Computed values

Y2O2(O2) (C2/m) by HSE06 => HSE06 lattice thermal conductivity along the most conductive direction at 300 K 17.86 W/m-K
Ag2ZnSiO4 (Pc) by HSE06 => HSE06 lattice thermal conductivity along the most conductive direction at 300 K 1.06 W/m-K
hexagonal YGaO3 (P63cm) by HSE06 => HSE06 lattice thermal conductivity along the most conductive direction at 300 K 13.48 W/m-K
Ag2MgSiTe4 (I-42m) by HSE06 => HSE06 lattice thermal conductivity along the most conductive direction at 300 K 1.52 W/m-K
Ca2ZrO4 (Pbam) by HSE06 => HSE06 lattice thermal conductivity along the most conductive direction at 300 K 12.89 W/m-K
Sc2O2S (P-3m1) by HSE06 => HSE06 lattice thermal conductivity along the most conductive direction at 300 K 15.99 W/m-K
ZnTe (F-43m) by HSE06 => HSE06 lattice thermal conductivity along the most conductive direction at 300 K 17.35 W/m-K
CaSc2Te4 (P2/m) by HSE06 => HSE06 lattice thermal conductivity along the most conductive direction at 300 K 4.83 W/m-K